r2SCAN on HSE06 geometries gives hafnium replacing magnesium (Hf(Mg)) in B1 magnesium oxide (charge 0, spin 1, about C2h symmetry, nucleus: Mg with 6 O at 2.07 to 2.11 Å, 3.05 Å from the atom with the most spin, mean of 2 alike) (remark: the isotropic part lacks core polarization) a ²⁵Mg isotropic hyperfine coupling constant of -3.08 MHz and a b(²⁵Mg) = (A∥ − a)/2 of -0.09 MHz.
r2SCAN on HSE06 geometries predicts that magnesium replacing aluminum complexed with carbon replacing aluminum (Mg(Al)–C(Al)) in α-alumina (charge +3, spin 3/2, about C1 symmetry, nucleus: Mg with 6 O at 1.94 to 2.11 Å, part of the defect, 3.57 Å from the atom with the most spin) (remark: the ground state is unsure; the isotropic part lacks core polarization) has a ²⁵Mg isotropic hyperfine coupling constant of -0.01 MHz and a b(²⁵Mg) = (A∥ − a)/2 of -0.05 MHz.
DD-PBE0 on HSE06 geometries gives a substitutional oxygen impurity complexed with a substitutional magnesium impurity (O(C)–Mg(C)) in diamond (carbon) (charge +1, spin 3/2, about Cs symmetry, nucleus: Mg with 1 O at 1.72 Å and 10 C at 1.87 to 2.58 Å, part of the defect, 2.35 Å from the atom with the most spin) (remark: the ground state is unsure; the isotropic part lacks core polarization) a ²⁵Mg isotropic hyperfine coupling constant of 5.93 MHz and a b(²⁵Mg) = (A∥ − a)/2 of 1.56 MHz.
HSE06 predicts that Mg on In's site next to Zr on In's site in bixbyite In2O3 (Ia-3) (charge +1, spin 1/2, on the In site with 6 O at a mean 2.18 Å and the In site with 6 O at a mean 2.19 Å, about C1 symmetry, nucleus: Mg with 6 O at 2.12 to 2.20 Å, part of the defect, 2.19 Å from the atom with the most spin) (remark: the isotropic part lacks core polarization) has a ²⁵Mg isotropic hyperfine coupling constant of 2.00 MHz and a b(²⁵Mg) = (A∥ − a)/2 of -0.22 MHz.
DD-PBE0 on HSE06 geometries gives a silicon-on-carbon antisite complexed with magnesium replacing silicon (Si(C)–Mg(Si)) in 4H-silicon carbide (4H polytype, charge +1, spin 1/2, on the hexagonal site of Si and the quasi-cubic site of C, about Cs symmetry, nucleus: Mg with 6 C at 1.97 to 2.59 Å and 5 Si at 2.32 to 2.54 Å, part of the defect, 2.46 Å from the atom with the most spin) (remark: this charge is never the stable one; the isotropic part lacks core polarization) a ²⁵Mg isotropic hyperfine coupling constant of 0.96 MHz and a b(²⁵Mg) = (A∥ − a)/2 of -0.29 MHz.
DD-PBE0 on HSE06 geometries predicts that a nitrogen-on-boron antisite complexed with magnesium replacing boron (N(B)–Mg(B)) in h-boron nitride (P63/mmc, No. 194) (at the measured lattice, charge 0, spin 1/2, about C1 symmetry, nucleus: Mg with 4 N at 1.88 to 2.20 Å, part of the defect, 2.83 Å from the atom with the most spin) (remark: the isotropic part lacks core polarization) has a ²⁵Mg isotropic hyperfine coupling constant of -2.44 MHz and a b(²⁵Mg) = (A∥ − a)/2 of -0.45 MHz.
DD-PBE0 on HSE06 geometries predicts that C on O's site next to Mg on Hf's site in HfO2 (Pca21) (charge +1, spin 1/2, on the O site with 3 Hf at a mean 2.10 Å, about C1 symmetry, nucleus: Mg with 6 O at 1.96 to 2.34 Å and 1 C at 2.22 Å, part of the defect, 2.22 Å from the atom with the most spin) (remark: the electron may be partly the host's own; the isotropic part lacks core polarization) has a ²⁵Mg isotropic hyperfine coupling constant of 0.32 MHz and a b(²⁵Mg) = (A∥ − a)/2 of -0.73 MHz.
HSE06 gives magnesium replacing titanium complexed with magnesium replacing titanium (Mg(Ti)–Mg(Ti)) in rutile (titanium dioxide) (charge -1, spin 1/2, about C1 symmetry, nucleus: Mg with 6 O at 1.98 to 2.25 Å, part of the defect, 2.96 Å from the atom with the most spin) (remark: this charge is never the stable one; the isotropic part lacks core polarization) a ²⁵Mg isotropic hyperfine coupling constant of -0.66 MHz and a b(²⁵Mg) = (A∥ − a)/2 of -0.53 MHz.
r2SCAN on HSE06 geometries predicts that yttrium replacing hafnium complexed with magnesium replacing hafnium (Y(Hf)–Mg(Hf)) in HfZrO4 (HZO) (Pc, No. 7) (polar orthorhombic phase, Hf and Zr in alternate (001) planes, charge 0, spin 1/2, about C1 symmetry, nucleus: Mg with 6 O at 1.98 to 2.32 Å, part of the defect, 3.04 Å from the atom with the most spin) (remark: a lower, rearranged state exists; the isotropic part lacks core polarization) has a ²⁵Mg isotropic hyperfine coupling constant of 0.35 MHz and a b(²⁵Mg) = (A∥ − a)/2 of -0.11 MHz.